[CCSD(T)//PBE0-D3(BJ)] gas-phase reaction CCl4 → CCl3 + Cl: bond strength as the dissociation enthalpy at T = 298 K = 281.4 kJ mol⁻¹
[scalar-relativistic r2SCAN] neutral Pd atom interacting with a neutral Cd atom in vacuum, lowest electronic state found, interaction energy divided by the bare nuclear Coulomb repulsion (remark: not checked against measurements): screening function φ(0.8 Å) = 0.0152, screening function φ(0.9 Å) = 0.0106, screening function φ(1 Å) = 0.00758, screening function φ(1.1 Å) = 0.00544, screening function φ(1.2 Å) = 0.00389, screening function φ(1.3 Å) = 0.00275